Task: estimate the r2SCAN+rVV10 result for NaSnP [P63mc].
Answer: theoretical density 3.80 g/cm³, decomposition energy (negative if stable) -40 meV/atom and cohesive energy of the solid 3.11 eV atom⁻¹

Task: estimate the HSE06 hybrid DFT result for Ca₁₆CN₈F₇ [P-1].
Answer: theoretical density 2.97 g/cm³ and decomposition energy (negative if stable) 124 meV/atom

Task: estimate the r2SCAN+U result for Lu₂₄Cu₂₃GeO₇₂ [P-1].
Answer: theoretical density 8.79 g/cm³ and decomposition energy (negative if stable) 75 meV/atom

Task: estimate the r2SCAN+U result for MgMn2O(PO4)2 [Pnma].
Answer: theoretical density 3.53 g/cm³ and decomposition energy (negative if stable) 47 meV/atom

Task: estimate the r2SCAN meta-GGA result for LiPd₇₂Si₂₃ [P1].
Answer: theoretical density 9.94 g/cm³, decomposition energy (negative if stable) 5 meV/atom, cohesive energy of the solid 4.80 eV atom⁻¹ and total density of states (TDOS) at EF 0.24 per eV per atom

Task: estimate the r2SCAN+rVV10 result for 4Hb-TaS₂.
Answer: theoretical density 7.01 g/cm³, decomposition energy (negative if stable) -8 meV/atom and total density of states (TDOS) at EF 0.41 per eV per atom
Experimentally, TaS2 (hexagonal) has a density of 6.86 g/cm³ (298 K).

Q: What does r2SCAN+rVV10 give for Rb3BiSe3 [P213]?
A: The theoretical density is 4.55 g/cm³, the decomposition energy (negative if stable) is -55 meV/atom and the cohesive energy of the solid is 3.00 eV atom⁻¹.

Task: estimate the r2SCAN+rVV10 result for Tl₃BiTe [P2₁/m].
Answer: theoretical density 9.31 g/cm³, decomposition energy (negative if stable) 33 meV/atom, cohesive energy of the solid 2.60 eV atom⁻¹ and total density of states (TDOS) at EF 0.06 per eV per atom

Q: What does r2SCAN meta-GGA give for MgSb₂(PO₄)₂(OH)₂ [P1]?
A: The theoretical density is 3.73 g/cm³, the decomposition energy (negative if stable) is 70 meV/atom and the cohesive energy of the solid is 4.68 eV atom⁻¹.

Q: What does r2SCAN meta-GGA give for Pr₂ZnBi₄ [P-4m2]?
A: The theoretical density is 9.28 g/cm³, the decomposition energy (negative if stable) is 16 meV/atom and the total density of states (TDOS) at EF is 0.31 per eV per atom.

Task: estimate the r2SCAN+rVV10 result for GaAs.
Answer: theoretical density 5.34 g/cm³ and cohesive energy of the solid 3.49 eV atom⁻¹
When GaAs (F-43m) is measured, the density is 5.316 g/cm³ (zincblende, 300 K) and the cohesive energy is 146 kcal/mol (ZnS type, atomization enthalpy at 298 K, thermochemical cycle).

Q: What does r2SCAN meta-GGA give for Al₁₅Sn₈MoO₃₂ [P1]?
A: The theoretical density is 4.06 g/cm³, the decomposition energy (negative if stable) is 136 meV/atom and the cohesive energy of the solid is 5.72 eV atom⁻¹.

Q: What does r2SCAN+rVV10 give for Ga₄SnS₇ [Pc]?
A: The theoretical density is 3.76 g/cm³, the decomposition energy (negative if stable) is -8 meV/atom and the cohesive energy of the solid is 3.85 eV atom⁻¹.
Experimentally, it has a density of 3.757 g/cm³ (monoclinic, calculated from X-ray cell).

Task: estimate the r2SCAN+rVV10 result for Sc₄AsTe₃ [Cmmm].
Answer: theoretical density 5.50 g/cm³, decomposition energy (negative if stable) 49 meV/atom, cohesive energy of the solid 4.82 eV atom⁻¹ and total density of states (TDOS) at EF 0.54 per eV per atom

Task: estimate the r2SCAN meta-GGA result for AgAlTeS [I2₁2₁2₁].
Answer: theoretical density 4.77 g/cm³, decomposition energy (negative if stable) 54 meV/atom and cohesive energy of the solid 3.55 eV atom⁻¹

Task: estimate the r2SCAN+U result for SnV3O9 [Cc].
Answer: theoretical density 3.28 g/cm³ and decomposition energy (negative if stable) 38 meV/atom

Task: estimate the r2SCAN+rVV10 result for Ba₄In₂Te₂Se₅ [P4/mbm].
Answer: theoretical density 5.63 g/cm³, decomposition energy (negative if stable) -12 meV/atom and cohesive energy of the solid 4.23 eV atom⁻¹

Task: estimate the r2SCAN meta-GGA result for YCu4Ge2 [P42/mnm].
Answer: theoretical density 7.68 g/cm³, decomposition energy (negative if stable) 42 meV/atom, cohesive energy of the solid 4.27 eV atom⁻¹ and total density of states (TDOS) at EF 0.39 per eV per atom

Q: What does r2SCAN meta-GGA give for Y₃Pd₂Ge₃ [Cmcm]?
A: The theoretical density is 7.08 g/cm³, the decomposition energy (negative if stable) is 2 meV/atom, the cohesive energy of the solid is 5.06 eV atom⁻¹ and the total density of states (TDOS) at EF is 0.27 per eV per atom.

Q: What does r2SCAN meta-GGA give for La₃Pt₄In₄ [Immm]?
A: The theoretical density is 10.72 g/cm³, the decomposition energy (negative if stable) is -4 meV/atom, the cohesive energy of the solid is 5.04 eV atom⁻¹ and the total density of states (TDOS) at EF is 0.48 per eV per atom.

Task: estimate the r2SCAN meta-GGA result for Y₃BCl₃ [I4₁32].
Answer: theoretical density 3.96 g/cm³, decomposition energy (negative if stable) -50 meV/atom, cohesive energy of the solid 4.99 eV atom⁻¹ and total density of states (TDOS) at EF 0.31 per eV per atom

Task: estimate the DFT (PBEsol) result for MoRu₃ [P6₃/mmc].
Answer: theoretical density 12.03 g/cm³, decomposition energy (negative if stable) -23 meV/atom and total density of states (TDOS) at EF 0.98 per eV per atom

Task: estimate the r2SCAN meta-GGA result for Mg3TeO6 [P21/c].
Answer: theoretical density 4.76 g/cm³ and cohesive energy of the solid 4.73 eV atom⁻¹
Measurements on Mg3TeO6 (rhombohedral Mg3TeO6 type, R-3) find a density of 4.47 g/cm³ (X-ray density).

Q: What does r2SCAN meta-GGA give for PrPdIn [P-62m]?
A: The theoretical density is 8.51 g/cm³, the decomposition energy (negative if stable) is -47 meV/atom and the total density of states (TDOS) at EF is 0.87 per eV per atom.

Q: What does r2SCAN meta-GGA give for Sc₁₆RuAl₄₇ [I4/mmm]?
A: The theoretical density is 3.18 g/cm³, the decomposition energy (negative if stable) is 13 meV/atom, the cohesive energy of the solid is 4.23 eV atom⁻¹ and the total density of states (TDOS) at EF is 0.35 per eV per atom.

Task: estimate the r2SCAN meta-GGA result for Ca₂Pt₄GaGe₃ [P-4m2].
Answer: theoretical density 10.23 g/cm³, decomposition energy (negative if stable) 3 meV/atom, cohesive energy of the solid 5.01 eV atom⁻¹ and total density of states (TDOS) at EF 0.51 per eV per atom

Q: What does r2SCAN+rVV10 give for NaOCN [R3m]?
A: The theoretical density is 1.99 g/cm³, the decomposition energy (negative if stable) is 97 meV/atom and the cohesive energy of the solid is 5.18 eV atom⁻¹.
Measurements on it find a density of 1.937 g/cm³ (F5_1 type).

Task: estimate the r2SCAN meta-GGA result for CuAlTeS [Cc].
Answer: theoretical density 4.62 g/cm³, decomposition energy (negative if stable) 45 meV/atom and cohesive energy of the solid 3.83 eV atom⁻¹

Q: What does r2SCAN meta-GGA give for Pr4Al3Si [Pmm2]?
A: The theoretical density is 5.04 g/cm³, the decomposition energy (negative if stable) is 23 meV/atom and the total density of states (TDOS) at EF is 0.63 per eV per atom.

Task: estimate the r2SCAN meta-GGA result for Sc₂N [R-3m].
Answer: theoretical density 3.60 g/cm³, decomposition energy (negative if stable) 49 meV/atom, cohesive energy of the solid 5.70 eV atom⁻¹ and total density of states (TDOS) at EF 0.74 per eV per atom

Q: What does r2SCAN meta-GGA give for PrPt₃B [P4mm]?
A: The theoretical density is 14.75 g/cm³, the decomposition energy (negative if stable) is -31 meV/atom and the total density of states (TDOS) at EF is 0.12 per eV per atom.

Task: estimate the r2SCAN+rVV10 result for MgCl6 [C2/m].
Answer: theoretical density 2.29 g/cm³, decomposition energy (negative if stable) 26 meV/atom and cohesive energy of the solid 2.43 eV atom⁻¹